{"compound": "Si: silicon with 2 Si removed, in charge state +1, structure b62cfa", "method": "PBEsol", "relative energy (starting structure = 0) [eV]": -1.27}